Computed values

Compound	Space group	System	Theory	Remark	Principal ²⁵Mg hyperfine value (smallest in size) [MHz]	Principal ²⁵Mg hyperfine value (middle in size) [MHz]	Principal ²⁵Mg hyperfine value (largest in size) [MHz]
MgO	#225	interstitial H atom, charge 0, spin 1/2, about Td symmetry, nucleus: Mg with 1 H at 1.87 Å and 6 O at 2.08 to 2.19 Å, 1.87 Å from the atom with the most spin, mean of 4 alike	HSE	this charge is never the stable one; the isotropic part lacks core polarization	0.53	2.71	2.71